Simulation summary

Compound & Symmetry & Theory & Real part of the relative permittivity at 633 nm & Imaginary part of the relative permittivity at 633 nm \\
\hline
tetragonal CaPd$_{2}$In$_{7}$ & I4/mmm, tetragonal & DFT-r2SCAN & -15 & 22 \\
monoclinic Ca$_{2}$RhGa$_{2}$ & C2/m, monoclinic & DFT-r2SCAN & -4.9 & 16 \\
monoclinic La$_{4}$Ni$_{2}$Ga$_{5}$ & P2/m, monoclinic & DFT-r2SCAN & -1.2 & 22 \\
tetragonal Hf$_{5}$Ru$_{4}$In & P4/mmm, tetragonal & DFT-r2SCAN & 4.5 & 25 \\
tetragonal MgHf$_{3}$Pd$_{4}$ & P4/mmm, tetragonal & DFT-r2SCAN & -3.8 & 6.7 \\
Zr2CN & C2/c & DFT-r2SCAN & -1.6 & 3.6 \\
Ca3Ag2 & P4/mbm & DFT-r2SCAN & -11 & 6.4 \\
rhombohedral BiAs & R3m, rhombohedral & r2SCAN+rVV10 & 3.8 & 52 \\
tetragonal Ag$_{9}$Ga$_{2}$Sn & P4/mmm, tetragonal & DFT-r2SCAN & -20 & 5.3 \\
orthorhombic BaSrSi$_{4}$ & C222$_{1}$, orthorhombic & DFT-r2SCAN & 20 & 22 \\
rhombohedral SrMgPdAg & R3m, rhombohedral & DFT-r2SCAN & -8.1 & 5.4 \\
cubic ZrCoPtZn & F$\bar{4}$3m, cubic & DFT-r2SCAN & 8.1 & 19 \\
KPd2Sb2 & C2/m & r2SCAN+rVV10 & -1.5 & 15 \\
trigonal U$_{2}$AsN$_{2}$ & P$\bar{3}$m1, trigonal & DFT-r2SCAN & 12 & 15 \\
AcRh2Al5 & Immm & DFT-r2SCAN & -4.1 & 13 \\
tetragonal Pt$_{9}$In$_{2}$Al & P4/mmm, tetragonal & DFT-r2SCAN & 6.0 & 39 \\